Computed values

HfZr2TiO8 (space group C222), -3% biaxial strain in the (010) plane by PBEsol+DMFT → largest long-lived d-shell local moment in the paramagnetic state 0.000 Bohr magnetons, instantaneous d-shell moment (maximum over sites) 1.159 Bohr magnetons
Lu1 Mn2 Sn2 (space group I4/mmm, no. 139), -3% biaxial strain in the (100) plane by PBEsol+DMFT (remark: not the ground state) → largest long-lived d-shell local moment in the paramagnetic state 2.988 Bohr magnetons, instantaneous d-shell moment (maximum over sites) 3.268 Bohr magnetons
Cu2 Lu1 O4 (space group I41/a, no. 88), +2% uniaxial strain along [001], other dimensions held by PBEsol+DMFT → largest long-lived d-shell local moment in the paramagnetic state 0.327 Bohr magnetons, instantaneous d-shell moment (maximum over sites) 0.864 Bohr magnetons, quasiparticle mass enhancement 2.070
CoPt3Ni4 (space group Imm2), +1% biaxial strain in the (100) plane by PBEsol+DMFT → largest long-lived d-shell local moment in the paramagnetic state 1.455 Bohr magnetons, instantaneous d-shell moment (maximum over sites) 1.843 Bohr magnetons, quasiparticle mass enhancement 2.386
cubic BaFeO3, +2.4% uniaxial strain along [111] by PBEsol+DMFT → largest long-lived d-shell local moment in the paramagnetic state 3.832 Bohr magnetons, instantaneous d-shell moment (maximum over sites) 3.985 Bohr magnetons
Fe7 Ni3 (space group C2/m, no. 12) by PBEsol+DMFT → largest long-lived d-shell local moment in the paramagnetic state 1.611 Bohr magnetons, instantaneous d-shell moment (maximum over sites) 2.289 Bohr magnetons, quasiparticle mass enhancement 3.427
Ag1 Al3 Mn2 (space group P4/mmm, no. 123), -4.5% uniaxial strain along [001], other dimensions held by PBEsol+DMFT → largest long-lived d-shell local moment in the paramagnetic state 1.857 Bohr magnetons, instantaneous d-shell moment (maximum over sites) 2.500 Bohr magnetons
Ag3 Cu1 Ru2 (space group Amm2, no. 38), -0.75% biaxial strain in the (001) plane by PBEsol+DMFT → largest long-lived d-shell local moment in the paramagnetic state 0.852 Bohr magnetons, instantaneous d-shell moment (maximum over sites) 1.732 Bohr magnetons, quasiparticle mass enhancement 1.793